[r2SCAN on HSE06 geometries] corundum (aluminium oxide), chromium at the aluminum position, charge -2, spin 5/2, about C3 symmetry, nucleus: Al with 6 O at 1.80 to 2.10 Å, 2.87 Å from the atom with the most spin, mean of 3 alike: integrated spin magnetization in the atom's Voronoi volume = 0.007 electrons
[PBEsol on HSE06 geometries] bixbyite indium sesquioxide, technetium at the indium position, charge +3, spin 1/2, on the In site with 6 O at a mean 2.19 Å, about C2 symmetry, nucleus: Tc with 6 O at 1.78 to 2.18 Å, part of the defect and with the most spin: integrated spin magnetization in the atom's Voronoi volume = 0.683 electrons
[PBEsol on HSE06 geometries] 4H-carborundum, silicon–carbon complex (Si_{C}–C_{Si}), 4H polytype, charge +1, spin 1/2, on the hexagonal site of C and the quasi-cubic site of Si, about Cs symmetry, nucleus: Si with 4 C at 1.88 to 1.90 Å, 4.84 Å from the atom with the most spin, mean of 2 alike: integrated spin magnetization in the atom's Voronoi volume = 0.017 electrons
[PBEsol on HSE06 geometries] hexagonal lanthanum(III) oxide, hydrogen–nitrogen complex (H_{i}–N_{O}), charge +1, spin 1/2, on the O site with 6 La at a mean 2.73 Å, about C1 symmetry, nucleus: La with 6 O at 2.30 to 2.78 Å and 1 N at 2.78 Å, 2.78 Å from the atom with the most spin (remark: this charge is never the stable one; another electronic state than HSE06's): integrated spin magnetization in the atom's Voronoi volume = -0.002 electrons
[HSE06] hafnium dioxide (HfO2) in Pca21, #29, aluminum–aluminum complex (Al_{Hf}–Al_{Hf}), charge -1, spin 1/2, about C1 symmetry, nucleus: Hf with 7 O at 2.03 to 2.30 Å, 2.2 Å from the atom with the most spin (remark: this charge is never the stable one; the electron may be partly the host's own): integrated spin magnetization in the atom's Voronoi volume = -0.007 electrons, integrated d spin density inside the atomic PAW sphere = -0.007 electrons
[HSE06] wurtzite aluminium nitride, lithium–germanium complex (Li_{Al}–Ge_{Al}), charge +1, spin 1, about C1 symmetry, nucleus: Al with 4 N at 1.86 to 1.89 Å, 1.89 Å from the atom with the most spin (remark: the ground state is unsure): integrated spin magnetization in the atom's Voronoi volume = -0.002 electrons, l = 0 projected spin population in the atom's PAW sphere = -0.003 electrons, l = 1 component of the spin population in the atom's PAW sphere = -0.005 electrons, integrated d spin density inside the atomic PAW sphere = 0.004 electrons
[r2SCAN on HSE06 geometries] diamond cubic Si in Fd-3m, Au on Si's site next to interstitial Na, charge -1, spin 1/2, about C1 symmetry, nucleus: Au with 4 Si at 2.33 to 2.50 Å and 1 Na at 2.57 Å, part of the defect, 2.5 Å from the atom with the most spin: integrated spin magnetization in the atom's Voronoi volume = 0.179 electrons
[HSE06] beta-gallia, lithium–lithium complex (Li_{i}–Li_{Ga}), charge 0, spin 1/2, on the Ga site with 4 O at a mean 1.84 Å, about C1 symmetry, nucleus: Ga with 4 O at 1.82 to 1.87 Å, 3.26 Å from the atom with the most spin (remark: a lower, rearranged state exists): integrated spin magnetization in the atom's Voronoi volume = -0.002 electrons, l = 0 projected spin population in the atom's PAW sphere = -0.001 electrons, l = 1 component of the spin population in the atom's PAW sphere = -0.002 electrons, integrated d spin density inside the atomic PAW sphere = 0.001 electrons
[HSE06] rutile stannic oxide in P42/mnm, #136, niobium–gallium complex (Nb_{Sn}–Ga_{Sn}), charge +1, spin 1/2, about Cs symmetry, nucleus: Sn with 6 O at 2.02 to 2.21 Å, 2.21 Å from the atom with the most spin, mean of 2 alike: integrated spin magnetization in the atom's Voronoi volume = -0.006 electrons, l = 0 projected spin population in the atom's PAW sphere = -0.003 electrons, l = 1 component of the spin population in the atom's PAW sphere = -0.006 electrons, integrated d spin density inside the atomic PAW sphere = -0.003 electrons, atomic f spin population ρ_f (PAW sphere) = 0.001 electrons
[r2SCAN on HSE06 geometries] beta-trisilicon tetranitride, hafnium–hafnium complex (Hf_{Si}–Hf_{Si}), charge -1, spin 1/2, about C1 symmetry, nucleus: Si with 4 N at 1.66 to 1.74 Å, 3.06 Å from the atom with the most spin: integrated spin magnetization in the atom's Voronoi volume = 0.011 electrons
[PBEsol on HSE06 geometries] zinc blende gallium(III) phosphide in F-43m, #216, silicon–nitrogen complex (Si_{Ga}–N_{P}), charge 0, spin 1/2, about Cs symmetry, nucleus: Ga with 4 P at 2.36 to 2.38 Å, 7.37 Å from the atom with the most spin, mean of 2 alike (remark: probably depends on the cell's size): integrated spin magnetization in the atom's Voronoi volume = 0.016 electrons
[r2SCAN on HSE06 geometries] hexagonal boron nitride, vacancy–silicon complex (V_{B}–Si_{B}), at the measured lattice, charge -3, spin 1/2, about C1 symmetry, nucleus: Si with 3 N at 1.69 to 1.80 Å, part of the defect and with the most spin: integrated spin magnetization in the atom's Voronoi volume = 0.551 electrons
[DD-PBE0 on HSE06 geometries] zinc-blende GaAs in F-43m, Ga on As's site next to N on As's site, charge -1, spin 1/2, about C1 symmetry, nucleus: Ga with 1 Ga at 2.45 Å and 3 As at 2.47 to 2.50 Å, 2.45 Å from the atom with the most spin: integrated spin magnetization in the atom's Voronoi volume = 0.063 electrons
[PBEsol on HSE06 geometries] monoclinic ZrO2 in P21/c, vanadium (V, which isn't a vacancy) on Zr's site, charge -2, spin 3/2, about C1 symmetry, nucleus: V with 6 O at 2.05 to 2.30 Å, part of the defect and with the most spin: integrated spin magnetization in the atom's Voronoi volume = 2.490 electrons
[r2SCAN on HSE06 geometries] tetragonal germanium oxide, copper at the germanium position, charge -2, spin 1/2, about C2h symmetry, nucleus: Ge with 6 O at 1.83 to 1.96 Å, 3.38 Å from the atom with the most spin, mean of 2 alike: integrated spin magnetization in the atom's Voronoi volume = 0.002 electrons
[r2SCAN on HSE06 geometries] sinoite (disilicon dinitride oxide), chromium at the silicon position, charge +1, spin 1/2, about C1 symmetry, nucleus: Cr with 1 O at 1.70 Å and 3 N at 1.75 to 1.77 Å, part of the defect and with the most spin: integrated spin magnetization in the atom's Voronoi volume = 1.057 electrons
[HSE06] HfZrO4 in Pc, La on Zr's site next to Sc on Hf's site, polar orthorhombic phase, Hf and Zr in alternate (001) planes, charge -1, spin 1/2, about C1 symmetry, nucleus: Hf with 7 O at 2.03 to 2.26 Å, 3.98 Å from the atom with the most spin (remark: this charge is never the stable one): integrated spin magnetization in the atom's Voronoi volume = 0.007 electrons, l = 1 component of the spin population in the atom's PAW sphere = 0.002 electrons, integrated d spin density inside the atomic PAW sphere = 0.004 electrons
[DD-PBE0 on HSE06 geometries] bixbyite yttrium(III) oxide, oxygen–hydrogen complex (O_{i}–H_{i}), charge 0, spin 1/2, about C1 symmetry, nucleus: Y with 7 O at 2.25 to 2.47 Å, 2.47 Å from the atom with the most spin (remark: this charge is never the stable one): integrated spin magnetization in the atom's Voronoi volume = 0.005 electrons
[HSE06] diamond-cubic Ge in Fd-3m, W on Ge's site, at the measured lattice, charge 0, spin 1, about Td symmetry, nucleus: W with 4 Ge at 2.48 Å, part of the defect and with the most spin: integrated spin magnetization in the atom's Voronoi volume = 1.768 electrons, l = 0 projected spin population in the atom's PAW sphere = 0.138 electrons, l = 1 component of the spin population in the atom's PAW sphere = -0.001 electrons, integrated d spin density inside the atomic PAW sphere = 1.367 electrons, atomic f spin population ρ_f (PAW sphere) = -0.001 electrons
[r2SCAN on HSE06 geometries] hafnium orthosilicate (HfSiO4) in I41/amd, #141, lanthanum–lanthanum complex (La_{Hf}–La_{Hf}), charge 0, spin 1, about C1 symmetry, nucleus: La with 8 O at 2.27 to 2.52 Å, part of the defect, 6.05 Å from the atom with the most spin (remark: the defect's images may have set the spin's place): integrated spin magnetization in the atom's Voronoi volume = 0.016 electrons
[PBEsol on HSE06 geometries] InGaZnO4 in P2/m, W on Ga's site, Ga and Zn ordered in rows, charge +1, spin 1, about Cs symmetry, nucleus: Ga with 5 O at 1.86 to 2.17 Å, 3.36 Å from the atom with the most spin, mean of 2 alike: integrated spin magnetization in the atom's Voronoi volume = 0.007 electrons
[PBEsol on HSE06 geometries] zinc blende indium(III) phosphide in F-43m, #216, oxygen–nitrogen complex (O_{P}–N_{P}), charge 0, spin 1/2, about Cs symmetry, nucleus: In with 1 N at 2.23 Å and 3 P at 2.58 to 2.59 Å, 3.72 Å from the atom with the most spin: integrated spin magnetization in the atom's Voronoi volume = 0.017 electrons
[DD-PBE0 on HSE06 geometries] anatase titania in I41/amd, #141, manganese at the titanium position, charge 0, spin 3/2, about D2d symmetry, nucleus: Ti with 6 O at 1.91 to 1.99 Å, 3.02 Å from the atom with the most spin, mean of 4 alike: integrated spin magnetization in the atom's Voronoi volume = 0.008 electrons
[DD-PBE0 on HSE06 geometries] rock salt magnesia, manganese at the magnesium position, charge +2, spin 3/2, about Oh symmetry, nucleus: Mn with 6 O at 1.93 Å, part of the defect and with the most spin: integrated spin magnetization in the atom's Voronoi volume = 3.068 electrons
[PBEsol on HSE06 geometries] quartz (silicon dioxide) in P3221, #154, sulfur–magnesium complex (S_{O}–Mg_{Si}), charge +1, spin 1/2, about C1 symmetry, nucleus: Si with 3 O at 1.59 to 1.61 Å and 1 S at 2.32 Å, 2.32 Å from the atom with the most spin (remark: this charge is never the stable one): integrated spin magnetization in the atom's Voronoi volume = 0.009 electrons
[PBEsol on HSE06 geometries] α-gallium(III) nitride, iron–arsenic complex (Fe_{Ga}–As_{N}), charge +2, spin 5/2, about Cs symmetry, nucleus: Ga with 4 N at 1.91 to 1.98 Å, 2.78 Å from the atom with the most spin (remark: a state with opposed spins is lower; not HSE06's ground state; not a gapped ground state in this method): integrated spin magnetization in the atom's Voronoi volume = 0.007 electrons